Simulation summary

crystal & case & functional & remark & result \\
\hline
He–Co pair (neutral atoms, isolated) & lowest electronic state found, relative to the separated-atom limit & scalar-relativistic Hartree-Fock & not checked against measurements & interaction energy (0.25 Å apart) 761.6 eV; interaction energy (0.3 Å apart) 493.6 eV; interaction energy (0.35 Å apart) 331.5 eV; interaction energy (0.4 Å apart) 230.2 eV; interaction energy (0.45 Å apart) 165.1 eV; interaction energy (0.5 Å apart) 121.8 eV \\
free-standing HfO$_2$ slab (parent phase: polar orthorhombic Pca21, orientation: (001), cation layers: 12) & polarized along c, with OH⁻ and H⁺ bound to the positive and negative surfaces respectively, each at a coverage of 1 per 26 Å² & PBEsol on r2SCAN+rVV10 geometries & not checked against measurements & surface energy (mean of both faces, relative to the crystal and free H2O at 0 K) 1.27 J/m²; energy relative to the bulk monoclinic (P21/c) phase and free H2O at 0 K 233.4 meV per cation; energy of the crystal that it was cut from relative to the bulk monoclinic (P21/c) phase 60.0 meV per cation \\
previously adsorbate-free noncrystalline InGaZnO$_4$ surface carrying 5.2 hydrogen adatoms per square nanometer & removal of one surface atom as H2O(g), 1.16 nm² slab cell & rev-vdW-DF2//r2SCAN+rVV10 & not checked against measurements; a rebuilt layer, which a real surface needn't reach; an upper bound; one patch of a glass that a learned potential made & removal energy (at the easiest site found, with any ligands taken from the surface) 1.44 eV \\
bare (110) face of RuAl & surface Al atom (bonded to 6 Ru and 2 Al, and to O of the adsorbate; 0.1 Å above the adsorbate-free surface's top heavy atom) beside intact adsorbed hexafluoroacetylacetone (enol), areal coverage of 1.00 per square nanometer & r2SCAN+rVV10 & - & shortest bond length Al-Ru 2.56 Å; longest bond length Al-Ru 2.68 Å; shortest bond length Al-Al 2.93 Å; longest bond length Al-Al 2.97 Å; bond length Al-O (to the adsorbate) 1.92 Å \\